DFT results

When Se substituting for Te in stannite Cu2CdSiTe4 [I-42m] (1 in 16) is calculated with DFT-PBEsol, the substitutional energy is -0.35 eV.
We ran DFT-PBEsol on Cl substituting for Se (site 2 of 9) in a sheet of HfSn4SSe9 (1 in 18) (remark: doubtful) and found that its work function φ is 5.31 eV.